{"formula": "WVS2Se2", "sg": "P1", "xc": "PBEsol+DMFT", "largest lasting moment of a d shell in the paramagnet [μB]": 0.360, "largest instantaneous moment of a d shell [μB]": 1.837}
{"formula": "Ca2CdSb2", "sg": "Pnma", "case": "(100) surface, 10.7 Å film", "xc": "AM05", "ionization potential [eV]": 2.81}
{"formula": "Y2H2BrI3", "sg": "P3m1", "case": "neutral Y vacancy (site 1 of 2), 32-atom cell, from the pure elements", "xc": "rev-vdW-DF2", "defect formation energy [eV]": 8.61}
{"formula": "TiAu3Zn3", "sg": "R-3", "xc": "r2SCAN", "remark": "doubtful", "volume [Å³ per atom]": 16.9}
{"formula": "Cd3ZnS4", "sg": "P3m1", "case": "Mn substituting for Zn (site 1 of 2), 1 in 6", "xc": "CAM-B3LYP", "computed widest gap near the Fermi level [eV]": 4.909, "computed gap between filled and empty levels [eV]": 4.909, "net spin moment of the cell [μB]": 5, "largest spin moment on one atom [μB]": 4.486}
{"formula": "Pt5Al", "sg": "P4/mmm", "xc": "PBEsol", "lowest optical phonon at the zone centre (negative if imaginary) [cm⁻¹]": 52.45}
{"formula": "Ba4LaO5", "sg": "I4", "case": "(100) face, thickness t = 17.1 Å", "xc": "vdW-DF3-opt1", "density of states within about 0.2 eV of the Fermi level [states/eV per atom]": 0.256}
{"formula": "CeAu4ZnGa", "sg": "I-4m2", "xc": "r2SCAN", "volume [Å³ per atom]": 18.8}